Computed values

At the r²SCAN level, Au4 In1 La2 Zn3 in P-4m2 shows a ⟨q$_{Bader}$⟩(La) of 1.68 e, a ⟨q$_{Bader}$⟩(Au) of -1.10 e, a ⟨q$_{Bader}$⟩(Zn) of 0.24 e and a ⟨q$_{Bader}$⟩(In) of 0.32 e.

According to r²SCAN, Al2 Ir3 Sr1 in P6/mmm has a formation energy of -0.71 eV per atom.

According to r²SCAN, As2 Fe1 Ni1 Sr1 in I-4m2 has a bulk modulus K of 69 GPa.

According to r²SCAN, Ac1 Na3 O6 Tl2 in C2/m has a volume of 14.9 Å^3/atom.

According to r²SCAN+rVV10, fluorophenol in P2$_{1}$ has a hole mass along an axis tilted 9° from [101] of 4.1 m_0, a m$_{h}$* (∥ b) of 12 m_0 and a hole mass along an axis tilted 18° from [10−1] of 32 m_0.

At the r²SCAN+rVV10 level, C$_{4}$H$_{12}$CuN$_{10}$O$_{8}$ in P2$_{1}$/c shows a calculated E$_{g}$ of 1.42 eV.

According to r²SCAN, Fe3 Si1 Ti2 in P6$_{3}$/mmc has a principal EFG component V$_{zz}$ at the Ti site of -1.32 ×10²¹ V/m², a quadrupole asymmetry parameter for titanium of 0.00, an absolute value of the nuclear quadrupole coupling constant of titanium of 7.91 MHz, a highest nuclear quadrupole resonance frequency of titanium of 1.69 MHz, a principal EFG component V$_{zz}$ at the Fe site of -5.13 ×10²¹ V/m² and a quadrupole asymmetry parameter for iron of 0.11.

According to r²SCAN, N2 Pd1 Rh1 Sr2 in Pmmm has an average imaginary part of the interband relative permittivity (800–2500 nm) of 8.0.

At the r²SCAN level, Au1 Ca4 Pd1 in C2/c shows a NN Ca–Pd separation of 2.94 angstrom and a NN Ca–Au separation of 3.01 angstrom.

According to r²SCAN, Ti5VCo4 in P4/mmm has a ⟨q$_{Bader}$⟩(Ti) of 1.18 e, a ⟨q$_{Bader}$⟩(V) of -0.58 e and a ⟨q$_{Bader}$⟩(Co) of -1.33 e.

According to r²SCAN+rVV10, CsRbGeOS2 in C2/m has a principal EFG component V$_{zz}$ at the O site of -9.30 ×10²¹ V/m², a quadrupole asymmetry parameter for oxygen of 0.91, an absolute value of the nuclear quadrupole coupling constant of oxygen of 5.75 MHz and a highest nuclear quadrupole resonance frequency of oxygen of 1.54 MHz.

According to r²SCAN+rVV10, Ce1 I4 Tl1 in C2/m has a N$_{V}$ (300 K) of 2.3e+21 cm⁻³, a VB1–VB2 splitting in the spin channel of the VBM of 0.57 eV and an energy separation between the spin-up and spin-down valence-band maxima of 0.58 eV.

According to r²SCAN+rVV10, C$_{16}$H$_{14}$O$_{6}$Zn in P2$_{1}$ has a principal EFG component V$_{zz}$ at the Zn site of -4.18 ×10²¹ V/m², a quadrupole asymmetry parameter for zinc of 0.73, an absolute value of the nuclear quadrupole coupling constant of zinc of 12.3 MHz and a highest nuclear quadrupole resonance frequency of zinc of 3.42 MHz.

According to r²SCAN, ScMgAg4 in C2/m has an imaginary dielectric function ε$_{2}$ (interband only) at 0.5 eV of 37, an imaginary dielectric function ε$_{2}$ (interband only) at 0.75 eV of 23, an imaginary dielectric function ε$_{2}$ (interband only) at 1 eV of 31, an imaginary dielectric function ε$_{2}$ (interband only) at 1.25 eV of 22, an imaginary dielectric function ε$_{2}$ (interband only) at 1.5 eV of 17 and an imaginary dielectric function ε$_{2}$ (interband only) at 2 eV of 12.

According to r²SCAN, P2 Sn1 in Pa-3 has a P–P nearest-neighbor distance of 2.14 angstrom and a NN Sn–P separation of 2.69 angstrom.

At the r²SCAN level, Mg1 Ni2 Sc1 in P4/mmm shows a resistivity × MFP, worst axis of 9.91 ×10⁻¹⁶ Ω m².

According to r²SCAN, Ga1 Hf1 Ir1 in Pnma has a reflectance trough wavelength of 550 nm and a reflectivity at the dip wavelength of 45 %.

At the r²SCAN level, Cu2 Ga1 Os1 Sc4 in R-3m shows a resistivity × MFP, worst axis of 18.5 ×10⁻¹⁶ Ω m².

At the r²SCAN level, Cu1 F6 Te1 in P-1 shows a calculated E$_{g}$ of 0.26 eV.

According to r²SCAN, Au1 Pt2 Sr3 in Cmmm has a second-order elastic constant C$_{11}$ of 85.4 GPa, a second-order elastic constant C$_{12}$ of 39.4 GPa, a second-order elastic constant C$_{13}$ of 35.7 GPa, a second-order elastic constant C$_{22}$ of 88.0 GPa, a second-order elastic constant C$_{23}$ of 37.6 GPa and a second-order elastic constant C$_{33}$ of 91.3 GPa.

According to r²SCAN, Ce3 Li3 Mn1 Se8 in R-3m has a mean Bader atomic volume of lithium of 4.0 Å3, a mean Bader atomic volume of cerium of 20.4 Å3, a mean Bader atomic volume of manganese of 12.0 Å3 and a mean Bader atomic volume of selenium of 36.3 Å3.

At the r²SCAN+rVV10 level, Ac1 Na3 Sc2 Te6 in C2/m shows a ⟨q$_{Bader}$⟩(Na) of 0.85 e, a ⟨q$_{Bader}$⟩(Sc) of 1.73 e, a ⟨q$_{Bader}$⟩(Ac) of 1.89 e and a ⟨q$_{Bader}$⟩(Te) of -1.32 e.

At the r²SCAN level, Ge2 In3 Ir1 Mg3 in P-62m shows an imaginary dielectric function ε$_{2}$ (interband only) at 3 eV of 22 and an imaginary dielectric function ε$_{2}$ (interband only) at 5 eV of 6.7.

At the r²SCAN shifted to the HSE06 gap level, Sr3AlN3 in P63/m shows a calculated excess of the optical onset over the energy gap of 0.40 eV, a direct optical absorption onset E$_{onset}$ at 10 μm⁻¹ of 2.64 eV, a direct absorption coefficient at 589 nm of 5.6 per μm and an ideal solar cell efficiency η (thickness L = 0.5 μm, direct absorption) of 20.1 %.